Formula & Symmetry & Case & Method & Remark & Result \\
\hline
HoSI & Pmmn, #59 & - & r²SCAN+rVV10 & 4f levels left out & E_exfol 12.0 meV/Å^2; exfoliation energy E_exf 44 meV atom⁻¹; ionisation energy of the monolayer 6.87 eV; electron affinity of the monolayer 3.73 eV; monolayer thickness t (top to bottom atomic plane) 6.63 angstrom \\
Ni2PtS6 & C2/m & - & r²SCAN+rVV10 & - & E_exfol 20.5 meV/Å^2; exfoliation energy E_exf 68 meV atom⁻¹; exfoliation energy from a more stable stacking 21.3 meV/Å^2 \\
TeSe2O6 & R3, #146 & - & r²SCAN+rVV10 & - & E_exfol 17.2 meV/Å^2; exfoliation energy E_exf 42 meV atom⁻¹; ionisation energy of the monolayer 4.77 eV; electron affinity of the monolayer 2.64 eV \\
CuTiPS5 & P-1, #2 & - & r²SCAN+rVV10 & - & E_exfol 15.6 meV/Å^2; exfoliation energy E_exf 50 meV atom⁻¹; ionisation energy of the monolayer 6.01 eV; electron affinity of the monolayer 5.24 eV; monolayer thickness t (top to bottom atomic plane) 5.49 angstrom \\
HfSnSe3 & P21/m, #11 & - & r²SCAN+rVV10 & - & E_exfol 16.9 meV/Å^2; exfoliation energy E_exf 48 meV atom⁻¹; exfoliation energy from a more stable stacking 17.6 meV/Å^2 \\
Mg2SnBi & Cmcm, #63 & - & r²SCAN+rVV10 & - & E_exfol 44.1 meV/Å^2; exfoliation energy E_exf 81 meV atom⁻¹; single-layer electronic density of states at the Fermi energy 0.35 per eV per atom; monolayer work function 4.58 eV; monolayer thickness t (top to bottom atomic plane) 11.97 angstrom \\
VTcSe4 & Cm, #8 & - & r²SCAN+rVV10 & - & E_exfol 21.7 meV/Å^2; exfoliation energy E_exf 68 meV atom⁻¹; electrostatic potential step across the monolayer 0.06 eV; monolayer thickness t (top to bottom atomic plane) 3.60 angstrom; layer-to-layer distance in the crystal 6.46 angstrom \\
LaBiOTe2 & P4/nmm, #129 & - & r²SCAN+rVV10 & - & E_exfol 30.3 meV/Å^2; exfoliation energy E_exf 56 meV atom⁻¹; ionisation energy of the monolayer 5.32 eV \\
Rh2SeSCl2 & Cm, #8 & - & r²SCAN+rVV10 & - & E_exfol 18.7 meV/Å^2; exfoliation energy E_exf 68 meV atom⁻¹; exfoliation energy from a more stable stacking 19.0 meV/Å^2; electrostatic potential step across the monolayer 0.47 eV; monolayer thickness t (top to bottom atomic plane) 2.80 angstrom \\
NbP2Se6 & P1, #1 & - & r²SCAN+rVV10 & - & E_exfol 16.8 meV/Å^2; exfoliation energy E_exf 66 meV atom⁻¹; ionisation energy of the monolayer 5.43 eV; electron affinity of the monolayer 4.76 eV \\
TbH2Br & R-3m & - & r²SCAN+rVV10 & 4f levels left out & E_exfol 15.3 meV/Å^2; exfoliation energy E_exf 23 meV atom⁻¹; ionisation energy of the monolayer 5.41 eV; electron affinity of the monolayer 3.32 eV \\
Ba2RuIrSi2 & P-4m2, #115 & - & r²SCAN+rVV10 & - & E_exfol 34.5 meV/Å^2; exfoliation energy E_exf 101 meV atom⁻¹; single-layer electronic density of states at the Fermi energy 0.69 per eV per atom; monolayer work function 2.44 eV; net magnetic moment of the monolayer 0.46 μB per formula unit \\
niobium ditelluride & P63/mmc, #194 & layer: kind 2 of 2 & r²SCAN+rVV10 & - & E_exfol 23.6 meV/Å^2; exfoliation energy E_exf 94 meV atom⁻¹; ionisation energy of the monolayer 5.18 eV \\
AgTaNbS4 & P3m1 & - & r²SCAN+rVV10 & - & E_exfol 25.0 meV/Å^2; exfoliation energy E_exf 35 meV atom⁻¹; exfoliation energy from a more stable stacking 27.0 meV/Å^2; single-layer electronic density of states at the Fermi energy 0.34 per eV per atom; electrostatic potential step across the monolayer 0.15 eV \\
BaGaN & Pmma & - & r²SCAN+rVV10 & - & E_exfol 60.6 meV/Å^2; exfoliation energy E_exf 227 meV atom⁻¹; monolayer work function 2.66 eV; monolayer thickness t (top to bottom atomic plane) 2.89 angstrom; layer-to-layer distance in the crystal 6.04 angstrom \\